Calculated properties

Formula; Symmetry; Method; Remark; Formation enthalpy [eV per atom]
TiMoGe2Si2; F222; r²SCAN; -; -0.32
F8PTa; #65; PBE+D3(BJ); -; -2.53
CMoSi; #107; LAK; doubtful: it includes the strain energy of another functional's geometry; 0.59
FeNi6Pt; #25; GGA-PBE; -; -0.06